GaRu2Mn (R-3m), ε_biax = +0.75% in the (10-10) plane by DFT (r2SCAN) => DOS near EF (about ±0.4 eV) 0.548 states/eV per atom, highest spin magnetic moment among all atomic sites 3.117 μ_B, strain energy per atom 2.148 meV per atom, mean in-plane stress (negative in compression) 3.354 GPa
Mo3TaSe6Te2 (Cm) by DFT (r2SCAN) => DOS near EF (about ±0.4 eV) 0.367 states/eV per atom
PdNb2Ta8 (C2/m), ε_[010] = +0.8%, uniaxial by DFT (PBEsol) => DOS near EF (about ±0.4 eV) 0.953 states/eV per atom, strain energy per atom 0.587 meV per atom, uniaxial normal stress (compression negative) 1.379 GPa
VWSTe3 (P3m1) by vdW-DF-cx => DOS near EF (about ±0.4 eV) 0.364 states/eV per atom, near-EF spin polarization -15.81 %, highest spin magnetic moment among all atomic sites 0.968 μ_B
Pd4CaO8 (R-3m), ε_biax = -3% in the (0001) plane by r²SCAN+rVV10 (remark: doubtful: the average over energy may be far from the value at the Fermi level itself, and can even change the other way) => DOS near EF (about ±0.4 eV) 0.791 states/eV per atom
HgSn2MgSe4 (Cmmm) by DFT (PBEsol) => DOS near EF (about ±0.4 eV) 0.267 states/eV per atom, ΔE relative to the P2/m configuration 8.985 meV per atom
Sn4Ti6Zr (R-3m), ε_biax = -1% in the (0001) plane by MS1 => DOS near EF (about ±0.4 eV) 0.969 states/eV per atom
Y6Ag4AlGa (C2/m), +1.6% biaxial strain in the (010) plane by BEEF-vdW => DOS near EF (about ±0.4 eV) 0.915 states/eV per atom
Ta2RuCu (P4/mmm) by DFT (LDA) => DOS near EF (about ±0.4 eV) 0.898 states/eV per atom
CrAu2 (Pnma) by hybrid DFT (HSE06) => DOS near EF (about ±0.4 eV) 0.341 states/eV per atom, highest spin magnetic moment among all atomic sites 4.105 μ_B
GaNi9Sc2 (P4/mmm) by DFT (r2SCAN) => DOS near EF (about ±0.4 eV) 0.631 states/eV per atom, near-EF spin polarization -51.38 %, highest spin magnetic moment among all atomic sites 0.397 μ_B
Sn3ZrSe8 (Cm), in the ZrSn3S8 lattice by DFT (LDA) => DOS near EF (about ±0.4 eV) 0.245 states/eV per atom
Pb2VTiS8 (P-3m1) by rVV10 => DOS near EF (about ±0.4 eV) 0.457 states/eV per atom, near-EF spin polarization 46.95 %, G_VRH 14.33 GPa, E_VRH 38.31 GPa, second-order elastic constant C11 96.65 GPa, second-order elastic constant C12 38.41 GPa
PdZrSb (Pnma) by DFT (r2SCAN) => DOS near EF (about ±0.4 eV) 0.465 states/eV per atom
CdZnNi2Mg4Ba2 (P4mm), in the Ba2Mg4Au2ZnCd lattice by DFT (r2SCAN) (remark: doubtful) => DOS near EF (about ±0.4 eV) 0.681 states/eV per atom
HgMn8Ta3 (P3m1) by rev-vdW-DF2 => DOS near EF (about ±0.4 eV) 1.207 states/eV per atom, near-EF spin polarization 1.70 %, highest spin magnetic moment among all atomic sites 0.638 μ_B
Au4SnGeSb2 (P2/m) by r²SCAN+SOC => DOS near EF (about ±0.4 eV) 0.406 states/eV per atom
Mn3Ni (P-4m2), on the lattice of Mn3Rh by BEEF-vdW => DOS near EF (about ±0.4 eV) 1.157 states/eV per atom, highest spin magnetic moment among all atomic sites 2.594 μ_B
U2Co3Si (P63/mmc), +3.6% biaxial strain in the (0001) plane by DFT (LDA) => DOS near EF (about ±0.4 eV) 1.735 states/eV per atom, near-EF spin polarization 2.62 %, highest spin magnetic moment among all atomic sites 0.119 μ_B
Ni5AgIn9 (P31m), -1% biaxial strain in the (0001) plane by DFT (r2SCAN) => DOS near EF (about ±0.4 eV) 0.279 states/eV per atom, mean in-plane stress (negative in compression) -2.140 GPa
Hf5Ge3 (P63/mcm), -1.5% biaxial strain in the (0001) plane, other dimensions held by DFT (PBEsol) => DOS near EF (about ±0.4 eV) 0.492 states/eV per atom, strain energy per atom 10.92 meV per atom, mean in-plane stress (negative in compression) -6.348 GPa
ScSrS2 (R-3m) by AM05 => DOS near EF (about ±0.4 eV) 0.439 states/eV per atom
BiS (P-3m1), [1-100], [0001] shear strain component = +3.6% by rev-vdW-DF2 (remark: doubtful) => DOS near EF (about ±0.4 eV) 0.161 states/eV per atom
VO2 (Cmcm) by DFT (r2SCAN) (remark: doubtful: the run may have ended in a false, metastable or unconverged electronic or spin state) => DOS near EF (about ±0.4 eV) 0.385 states/eV per atom